Simulation summary

ordered Sr0.75Ca0.25S [P4/mmm, #123] by r²SCAN -> C13 19.80 GPa, C33 123.6 GPa, C44 29.01 GPa, isotropic Poisson ratio (VRH) 0.225, longitudinal wave velocity of the polycrystalline aggregate 5.532 km/s, transverse wave speed c_T in a polycrystalline solid 3.297 km/s
RbKNaSb [P-3m1, #164] by r²SCAN -> C13 6.74 GPa, C33 24.94 GPa, C44 7.86 GPa, isotropic Poisson ratio (VRH) 0.231, longitudinal wave velocity of the polycrystalline aggregate 3.104 km/s, transverse wave speed c_T in a polycrystalline solid 1.836 km/s